Calculated properties

We ran DFT (PBEsol) on Ge3SiC (C2/m, #12) and found that its density of electronic states g(E) within roughly 0.4 eV on either side of the Fermi level is 0.109 states/eV per atom.

We ran optB88-vdW on a Sb-for-Bi substitution (Sb(Bi)) in Sc4BiAs2 (P2_1/m, #11) (1 out of 4) and found that its density of electronic states g(E) within roughly 0.4 eV on either side of the Fermi level is 0.665 states/eV per atom.

When an In-for-Hg substitution (In(Hg)) in Cu2HgGeSe2Te2 (C2, #5) (1 out of 4) is calculated with DFT (PBEsol), the density of electronic states g(E) within roughly 0.4 eV on either side of the Fermi level is 0.196 states/eV per atom.

When Ca3Tl4Al2 (C2/m, #12) is calculated with BEEF-vdW, the density of electronic states g(E) within roughly 0.4 eV on either side of the Fermi level is 0.416 states/eV per atom.